Calculated properties

We ran r²SCAN-L on ZrNbCAs (P3m1) (remark: doubtful: it includes the strain energy of another functional's geometry) and found that its energy difference ΔE with respect to the P-3m1 arrangement having 10% dissimilar-atom pairs is 9.915 meV per atom.